Computed values

crystal, space group, method, mean distance from Mo to its 6 nearest neighbours [Å]
Ti2Mo2Se7Te, Pm, r²SCAN+rVV10, 2.569